DFT results

## In2BNP2 (Cm), under uniaxial strain of -0.75% in the [001] direction
AM05 results
theoretical E_gap: 0.00 eV

## Na2PtI6 (R-3)
HSEsol results
theoretical E_gap: 1.64 eV

## VTa5 (Cmmm), +1.5% (010) biaxial strain
MS-PBEl results
theoretical E_gap: 0.00 eV

## LaAuGa3 (I4mm)
AM05 results
theoretical E_gap: 0.00 eV